First-principles data

Ho-substituted polar orthorhombic ZrO₂ with Ho on 6.25% of cation sites and 1.56% of the O sites vacant to compensate it, σ = 0, one Zr₃₀Ho₂O₆₃ SQS supercell, coherent polarization reversal with polar/spacer layer exchange / r2SCAN+rVV10 (remark: not checked against measurements) / switching barrier: 32.9 meV per formula unit / energy of the reversed state relative to the start, with the dopants left in place: 15.7 meV per formula unit / spontaneous polarization (half the charge switched along c): 47.6 μC/cm²
polar orthorhombic (Pca21) ZrO2, (101) film at +3% biaxial strain, uniform polarization reversal with the polar and spacer layers swapping roles / DFT-PBEsol (remark: not checked against measurements) / switching barrier: 7.4 meV per formula unit / spontaneous polarization (half the charge switched along c): 42.7 μC/cm²
wurtzite ZnO with Ga on 8.33% of the cation sites and compensating vacancies on 4.17% of the cation sites, stress-free, one quasi-random Zn42Ga4O48 cell, uniform polarization reversal through the layered hexagonal structure / DFT-PBEsol (remark: not checked against measurements) / switching barrier: 94.0 meV per formula unit / energy of the reversed state relative to the start, with the dopants left in place: 1.1 meV per formula unit
Pca2₁ ZrO₂ with 6.25% Sn on the cation sites, ε = -2% (biaxial), (001) film, Zr₃₀Sn₂O₆₄ SQS supercell, uniform P reversal along the tetragonal-mediated path / HSE06 on r2SCAN+rVV10 geometries (remark: not checked against measurements) / switching barrier: 41.1 meV per formula unit
AlN (wurtzite), Li content 12.5% and P content 12.5% of cation sites, unstressed, one Al₃₆Li₆P₆N₄₈ SQS, +P to −P along the lowest unconstrained path located, 48 f.u. switched / r2SCAN+rVV10 (remark: not checked against measurements) / switching barrier: 45.7 meV per formula unit
wurtzite Al0.75Sc0.25N with Si on 4.17% of the cation sites and C on 4.17% of the anion sites, stress-free, one quasi-random Al34Sc12Si2C2N46 cell, uniform polarization reversal through the layered hexagonal structure / DFT-PBEsol (remark: not checked against measurements) / switching barrier: 113.2 meV per formula unit / energy of the reversed state relative to the start, with the dopants left in place: 38.8 meV per formula unit / spontaneous polarization (half the charge switched along c): 117.0 μC/cm²
GaN (wurtzite), Sr content 25% and Si content 25% of cation sites, unstressed, one Ga₂₄Sr₁₂Si₁₂N₄₈ SQS, +P to −P along the lowest unconstrained path located, 48 f.u. switched / HSE06 on r2SCAN+rVV10 geometries (remark: not checked against measurements; the saddle is unconfirmed) / switching barrier: 17.9 meV per formula unit
AlN (wurtzite), Ca content 8.33% and Zr content 8.33% of cation sites, (0001) film with εxx = εyy = -3% in the film plane, one Al₄₀Ca₄Zr₄N₄₈ SQS supercell, all dipoles reversed together via the layered hexagonal structure / DFT (LDA) (remark: not checked against measurements) / switching barrier: 558.7 meV per formula unit / energy of the reversed state relative to the start, with the dopants left in place: 18.1 meV per formula unit / spontaneous polarization (half the charge switched along c): 139.9 μC/cm²
polar orthorhombic (Pca2_1) Hf₀.₅Zr₀.₅O₂, Mg on 3.12% of cation sites, compensating O vacancies on 1.56% of O sites, uncompensated O vacancies on 1.56% of O sites, σ = 0, Zr₁₆Hf₁₅MgO₆₂ SQS (one configuration), homogeneous P reversal through Pbcm, O anions traversing the metal planes / DFT-PBEsol (remark: not checked against measurements) / switching barrier: 142.7 meV per formula unit / energy of the reversed state relative to the start, with the dopants left in place: 6.6 meV per formula unit / spontaneous polarization (half the charge switched along c): 66.3 μC/cm²
Ca-substituted polar orthorhombic Hf₀.₂₅Zr₀.₇₅O₂ with Ca on 3.12% of cation sites and 1.56% of the O sites vacant to compensate it, σ = 0, one Zr₂₄Hf₇CaO₆₃ SQS supercell, coherent polarization reversal with polar/spacer layer exchange / DFT-PBEsol (remark: not checked against measurements) / switching barrier: 45.4 meV per formula unit / energy of the reversed state relative to the start, with the dopants left in place: 17.4 meV per formula unit / spontaneous polarization (half the charge switched along c): 49.8 μC/cm²
Pca2₁ Hf₀.₇₅Zr₀.₂₅O₂ with 3.12% Si on the cation sites, unstressed, one Hf₂₃Zr₈SiO₆₄ SQS, +P to −P along the lowest unconstrained path located, 32 f.u. switched / DFT-r2SCAN (remark: not checked against measurements) / switching barrier: 18.8 meV per formula unit
Sr-substituted polar orthorhombic Hf₀.₅Zr₀.₅O₂ with Sr on 6.25% of cation sites and 3.12% of the O sites vacant to compensate it, (001)-oriented film at +2% epitaxial strain, biaxial, one Hf₁₅Zr₁₅Sr₂O₆₂ special quasirandom structure, uniform switching through the Pbcm phase, oxygen ions passing through the cation planes / DFT-r2SCAN (remark: not checked against measurements) / switching barrier: 149.6 meV per formula unit / energy of the reversed state relative to the start, with the dopants left in place: 1.1 meV per formula unit / spontaneous polarization (half the charge switched along c): 67.4 μC/cm²
GaN (wurtzite), Sr content 12.5% and Zr content 12.5% of cation sites, 0 GPa, one Ga₃₆Sr₆Zr₆N₄₈ quasirandom supercell, spatially uniform +P to −P switching through P6_3/mmc / DFT-PBEsol (remark: not checked against measurements) / switching barrier: 300.1 meV per formula unit / energy of the reversed state relative to the start, with the dopants left in place: -4.1 meV per formula unit / spontaneous polarization (half the charge switched along c): 117.7 μC/cm²
Al- and H-doped o-ZrO₂ (Pca2₁), Al on 6.25% of cation sites and H on 3.12% of anion sites, unstressed, one Zr₃₀Al₂O₆₂H₂ SQS, +P to −P along the lowest unconstrained path located, 32 f.u. switched / r2SCAN+rVV10 (remark: not checked against measurements) / switching barrier: 36.5 meV per formula unit
Zn-substituted polar orthorhombic Hf₀.₅Zr₀.₅O₂ with Zn on 3.12% of cation sites and 1.56% of the O sites vacant to compensate it, ε = 0% (biaxial), (001) film, Zr₁₆Hf₁₅ZnO₆₃ SQS supercell, uniform P reversal along the tetragonal-mediated path / DFT-PBEsol (remark: not checked against measurements) / switching barrier: 46.3 meV per formula unit / energy of the reversed state relative to the start, with the dopants left in place: 9.1 meV per formula unit / spontaneous polarization (half the charge switched along c): 50.1 μC/cm²
wurtzite GaN with 16.7% In on the cation sublattice, (0001) epitaxial film, -1% biaxial strain, alloy modeled by one Ga₄₀In₈N₄₈ SQS, polarization reversal of 48 formula units along the lowest path found without constraints / HSE06 on r2SCAN+rVV10 geometries (remark: not checked against measurements) / switching barrier: 114.6 meV per formula unit
GaN (wurtzite), Zn content 16.7% and Si content 16.7% of cation sites, (0001) epitaxial film, 0% biaxial strain, alloy modeled by one Ga₃₂Zn₈Si₈N₄₈ SQS, polarization reversal of 48 formula units along the lowest path found without constraints / HSE06 on r2SCAN+rVV10 geometries (remark: not checked against measurements) / switching barrier: 107.0 meV per formula unit
GaN (wurtzite), Mg content 16.7% and Ti content 16.7% of cation sites, (0001) epitaxial film, -2% biaxial strain, alloy modeled by one Ga₃₂Mg₈Ti₈N₄₈ SQS, polarization reversal of 48 formula units along the lowest path found without constraints / r2SCAN+rVV10 (remark: not checked against measurements) / switching barrier: 103.4 meV per formula unit
polar orthorhombic (Pca21) HfO2 with Y on 6.25% of the cation sites and V on 6.25% of the cation sites, stress-free, one quasi-random Hf28Y2V2O64 cell, lowest unconstrained path found for polarization reversal in 32 formula units / DFT (LDA) (remark: not checked against measurements; the saddle is unconfirmed) / switching barrier: 19.3 meV per formula unit
Ba-substituted polar orthorhombic Hf₀.₅Zr₀.₅O₂ with Ba on 3.12% of cation sites and 1.56% of the O sites vacant to compensate it, (001) epitaxial film, 0% biaxial strain, alloy modeled by one Zr₁₆Hf₁₅BaO₆₃ SQS, polarization reversal of 32 formula units along the lowest path found without constraints / r2SCAN+rVV10 (remark: not checked against measurements; the path passes a structure below both polar states) / switching barrier: 29.4 meV per formula unit
wurtzite ZnS with 8.33% Mg on the cation sublattice, 0 GPa, one Zn₄₄Mg₄S₄₈ quasirandom supercell, spatially uniform +P to −P switching through P6_3/mmc / DFT (LDA) (remark: not checked against measurements) / switching barrier: 331.4 meV per formula unit / energy of the reversed state relative to the start, with the dopants left in place: 0.0 meV per formula unit
Y/Ta co-substituted Pca2₁ HfO₂ (Y on 6.25% of cation sites, Ta on 6.25% of cation sites), (001)-oriented film at -2% epitaxial strain, biaxial, one Hf₂₈Y₂Ta₂O₆₄ special quasirandom structure, uniform switching in which polar layers become spacers and vice versa / DFT (LDA) (remark: not checked against measurements) / switching barrier: 66.9 meV per formula unit / energy of the reversed state relative to the start, with the dopants left in place: -1.6 meV per formula unit / spontaneous polarization (half the charge switched along c): 61.6 μC/cm²
Pca2₁ ZrO₂ with 12.5% Ce on the cation sites, (001)-oriented film at +2% epitaxial strain, biaxial, one Zr₂₈Ce₄O₆₄ special quasirandom structure, uniform switching in which polar layers become spacers and vice versa / DFT-PBEsol (remark: not checked against measurements) / switching barrier: 14.4 meV per formula unit / energy of the reversed state relative to the start, with the dopants left in place: 3.5 meV per formula unit / spontaneous polarization (half the charge switched along c): 40.9 μC/cm²
AlN (wurtzite), Ca content 8.33% and Ti content 8.33% of cation sites, (0001) epitaxial film, -2% biaxial strain, alloy modeled by one Al₄₀Ca₄Ti₄N₄₈ SQS, polarization reversal of 48 formula units along the lowest path found without constraints / DFT (LDA) (remark: not checked against measurements) / switching barrier: 89.9 meV per formula unit
Y/Ta co-substituted Pca2₁ Hf₀.₅Zr₀.₅O₂ (Y on 6.25% of cation sites, Ta on 6.25% of cation sites), (001)-oriented film at 0% epitaxial strain, biaxial, one Hf₁₄Zr₁₄Y₂Ta₂O₆₄ special quasirandom structure, uniform switching in which polar layers become spacers and vice versa / DFT (LDA) (remark: not checked against measurements) / switching barrier: 49.6 meV per formula unit / energy of the reversed state relative to the start, with the dopants left in place: -2.3 meV per formula unit / spontaneous polarization (half the charge switched along c): 55.9 μC/cm²
polar orthorhombic (Pca21) Hf0.5Zr0.5O2 with Mg on 6.25% of the cation sites and compensating vacancies on 3.12% of the O sites, (001) film at +2% biaxial strain, one quasi-random Hf15Zr15Mg2O62 cell, uniform polarization reversal with oxygen crossing the cation planes, through Pbcm / DFT-r2SCAN (remark: not checked against measurements) / switching barrier: 170.1 meV per formula unit / energy of the reversed state relative to the start, with the dopants left in place: 19.3 meV per formula unit / spontaneous polarization (half the charge switched along c): 71.9 μC/cm²
ZnO (wurtzite), Na content 8.33% and Y content 8.33% of cation sites, unstressed, one Zn₄₀Na₄Y₄O₄₈ SQS, +P to −P along the lowest unconstrained path located, 48 f.u. switched / HSE06 on r2SCAN+rVV10 geometries (remark: not checked against measurements) / switching barrier: 43.3 meV per formula unit
Zn-substituted polar orthorhombic ZrO₂ with Zn on 3.12% of cation sites and 1.56% of the O sites vacant to compensate it, ε = -2% (biaxial), (111) film, Zr₃₁ZnO₆₃ SQS supercell, uniform P reversal along the tetragonal-mediated path / DFT (LDA) (remark: not checked against measurements) / switching barrier: 23.8 meV per formula unit / energy of the reversed state relative to the start, with the dopants left in place: 8.8 meV per formula unit / spontaneous polarization (half the charge switched along c): 54.2 μC/cm²
Tb-substituted polar orthorhombic Hf₀.₅Zr₀.₅O₂ with Tb on 6.25% of cation sites and 1.56% of the O sites vacant to compensate it, σ = 0, one Hf₁₅Zr₁₅Tb₂O₆₃ SQS supercell, coherent polarization reversal with polar/spacer layer exchange / DFT-PBEsol (remark: not checked against measurements) / switching barrier: 46.0 meV per formula unit / energy of the reversed state relative to the start, with the dopants left in place: 17.6 meV per formula unit / spontaneous polarization (half the charge switched along c): 48.9 μC/cm²
ZnO:Se (wurtzite, 8.33% of anion sites substituted), free of stress, Zn₄₈O₄₄Se₄ per cell, easiest unconstrained route found for 180° polarization switching in 48 formula units / HSE06 on r2SCAN+rVV10 geometries (remark: not checked against measurements) / switching barrier: 56.2 meV per formula unit
Sr/W co-substituted Pca2₁ Hf₀.₅Zr₀.₅O₂ (Sr on 3.12% of cation sites, W on 3.12% of cation sites), 0 GPa, one Hf₁₅Zr₁₅SrWO₆₄ quasirandom supercell, spatially uniform +P to −P switching, tetragonal pathway / r2SCAN+rVV10 (remark: not checked against measurements; probably an upper bound) / switching barrier: 43.2 meV per formula unit
wurtzite ZnO with Li on 4.17% of the cation sites and compensating vacancies on 2.08% of the O sites, unstressed, one Zn₄₆Li₂O₄₇ SQS, +P to −P along the lowest unconstrained path located, 48 f.u. switched / r2SCAN+rVV10 (remark: not checked against measurements) / switching barrier: 57.3 meV per formula unit